Formula; Symmetry; Case; Theory; Isotropic part of the surface stress tensor (positive for tension) [N/m]
(100)-oriented ZnBa₂AsN surface; P2₁/m; top layer BaN, then Ba; r2SCAN+rVV10; 1.3
Sc3Au2Ga4; C2/m; (001) surface, ending in Ga over Sc; r2SCAN; 2.0
(10-10)-oriented TlTi₂C MAX phase surface; -; top layer Tl (out of Ti₂Tl), then 2 Ti (out of Ti₂Tl) and 2 C; r2SCAN; 2.2
(111)-oriented SnCa₂O₂S₂ surface; C2/m; top layer O, then S; r2SCAN; 0.8